Ca$_{3}$Zn$_{2}$As$_{4}$ [C2/m, No. 12] | GGA-PBEsol | density of states within about 0.4 eV of the Fermi level 0.157 states/eV per atom
Pt4NiAl4Co [Amm2] | r²SCAN | density of states within about 0.4 eV of the Fermi level 0.341 states/eV per atom | spin polarisation near the Fermi level -7.75 % | shear modulus (Hill average) 79.25 GPa | Young's modulus (Hill average) 209.7 GPa | largest spin moment on one atom 1.829 μB | Poisson's ratio (Hill average) 0.323
HfPdSn [P6$_{3}$mc, No. 186], scandium incorporated on the hafnium sublattice (Sc$_{\mathrm{Hf}}$), substituted fraction x = 1/12 | HSE06 | density of states within about 0.4 eV of the Fermi level 0.124 states/eV per atom
Ti$_{5}$NbAl$_{2}$C$_{4}$ [P3m1, No. 156] | HSE06 | density of states within about 0.4 eV of the Fermi level 0.257 states/eV per atom
AuCu3-type UPb$_{3}$ [Pm$\bar{3}$m, No. 221], neutral uranium-site vacancy (V$_{\mathrm{U}}$), 32-atom supercell | TM (remark: not the ground state) | density of states within about 0.4 eV of the Fermi level 1.698 states/eV per atom | spin polarisation near the Fermi level 62.07 % | net spin moment of the cell 18.74 μB | largest spin moment on one atom 2.530 μB
monoclinic Ti7MoCN3 [Cm], Mo_i[0], 36-atom simulation cell | r²SCAN | density of states within about 0.4 eV of the Fermi level 0.507 states/eV per atom
Mo$_{3}$SnS$_{6}$Se$_{2}$ [P3m1, No. 156], germanium incorporated on the tin sublattice (Ge$_{\mathrm{Sn}}$), substituted fraction x = 1/4 | r²SCAN (remark: doubtful: the average over energy may be far from the value at the Fermi level itself, and can even change the other way) | density of states within about 0.4 eV of the Fermi level 0.072 states/eV per atom
LaRu$_{2}$GeP [I4mm, No. 107], neutral ruthenium-site vacancy (V$_{\mathrm{Ru}}$), 25-atom supercell | rev-vdW-DF2 | density of states within about 0.4 eV of the Fermi level 0.487 states/eV per atom
La5InTe4 [I4/m], neutral Te vacancy, 30-atom cell | vdW-DF3-opt1 | density of states within about 0.4 eV of the Fermi level 0.617 states/eV per atom
Fe6BGe2 [P-62m], neutral Fe vacancy (13-fold site), 27-atom cell | vdW-DF-cx | density of states within about 0.4 eV of the Fermi level 0.725 states/eV per atom | spin polarisation near the Fermi level -38.06 % | net spin moment of the cell 33.86 μB | largest spin moment on one atom 2.223 μB
Fe$_{2}$Sn$_{13}$ [P$\bar{1}$, No. 2] | N12 | density of states within about 0.4 eV of the Fermi level 0.545 states/eV per atom
Nb$_{2}$Pd [Fmmm, No. 69] | r2SCAN+SOC | density of states within about 0.4 eV of the Fermi level 0.721 states/eV per atom
MgNi2P2 [I4/mmm] | GGA-PBEsol | density of states within about 0.4 eV of the Fermi level 0.425 states/eV per atom
ZrNiCuZn [F$\bar{4}$3m, No. 216] | HSE12s | density of states within about 0.4 eV of the Fermi level 0.594 states/eV per atom
YAgCuIn [F$\bar{4}$3m, No. 216], neutral copper antisite on the silver site (Cu$_{\mathrm{Ag}}$), 32-atom supercell | r²SCAN | density of states within about 0.4 eV of the Fermi level 0.347 states/eV per atom
Hf$_{2}$TiTaN [P4/mmm, No. 123], niobium incorporated on the hafnium sublattice (Nb$_{\mathrm{Hf}}$), substituted fraction x = 1/12 | WC | density of states within about 0.4 eV of the Fermi level 0.752 states/eV per atom
Ba2Pd4AuGe3 [P-4m2] | r2SCAN+SOC | density of states within about 0.4 eV of the Fermi level 0.498 states/eV per atom
PdNi2Sn [P4/mmm], Ag substituting for Pd, 1 in 8 | HSE06 (remark: doubtful: the average over energy may be far from the value at the Fermi level itself, and can even change the other way) | density of states within about 0.4 eV of the Fermi level 0.267 states/eV per atom
covellite copper monosulfide [P6$_{3}$/mmc, No. 194], phosphorus incorporated on the sulfur sublattice (P$_{\mathrm{S}}$) (4-fold site), dopant: P, 16.7% | HSE12s | density of states within about 0.4 eV of the Fermi level 0.248 states/eV per atom
Ca3Zn2Ga [P-3m1] | r²SCAN | density of states within about 0.4 eV of the Fermi level 0.534 states/eV per atom
ScNi$_{4}$Au [F$\bar{4}$3m, No. 216] | r2SCAN+rVV10 | density of states within about 0.4 eV of the Fermi level 0.970 states/eV per atom
NiSeS, nitrogen incorporated on the sulfur sublattice (N$_{\mathrm{S}}$) in a sheet, dopant: N, 25% | SCAN+rVV10 | density of states within about 0.4 eV of the Fermi level 0.550 states/eV per atom
Zr6GaAl [P-6m2], neutral Ga-on-Zr antisite (site 1 of 2), 48-atom cell | HSE06 | density of states within about 0.4 eV of the Fermi level 0.614 states/eV per atom
Ti6VSb2 [P-62m], Sn substituting for Sb, 1 in 6 | GGA-PBEsol | density of states within about 0.4 eV of the Fermi level 1.029 states/eV per atom
AgPd$_{5}$Cd$_{2}$ [I4/mmm, No. 139] | r²SCAN | density of states within about 0.4 eV of the Fermi level 0.579 states/eV per atom
ZrTi$_{2}$V$_{3}$C$_{6}$ [P$\bar{1}$, No. 2], neutral titanium-site vacancy (v$_{\mathrm{Ti}}$), 24-atom supercell | MGGAC | density of states within about 0.4 eV of the Fermi level 0.295 states/eV per atom
PtAgCu$_{6}$ [P4/mmm, No. 123], gold incorporated on the silver sublattice (Au$_{\mathrm{Ag}}$), substituted fraction x = 1/4 | HSE06 | density of states within about 0.4 eV of the Fermi level 0.182 states/eV per atom
BaGd$_{2}$CoO$_{5}$ [Immm, No. 71], nickel incorporated on the cobalt sublattice (Ni$_{\mathrm{Co}}$), substituted fraction x = 1/4 | GGA-PBEsol | density of states within about 0.4 eV of the Fermi level 0.227 states/eV per atom | spin polarisation near the Fermi level -60.65 % | net spin moment of the cell 63.62 μB | largest spin moment on one atom 6.840 μB
MgTaN$_{2}$ [I4$_{1}$/amd, No. 141] | r²SCAN | density of states within about 0.4 eV of the Fermi level 0.190 states/eV per atom
beta-Mn-type Mo$_{3}$Al$_{2}$C, cadmium incorporated on the aluminum sublattice (Cd$_{\mathrm{Al}}$), substituted fraction x = 1/8 | GGA-PBEsol | density of states within about 0.4 eV of the Fermi level 0.633 states/eV per atom
Ba$_{2}$Au$_{2}$SnAs [P$\bar{6}$m2, No. 187], gallium incorporated on the arsenic sublattice (Ga$_{\mathrm{As}}$), substituted fraction x = 1/4 | r2SCAN+SOC | density of states within about 0.4 eV of the Fermi level 0.548 states/eV per atom
Ag$_{8}$AlGa$_{5}$ [Pm, No. 6] | BEEF-vdW | density of states within about 0.4 eV of the Fermi level 0.296 states/eV per atom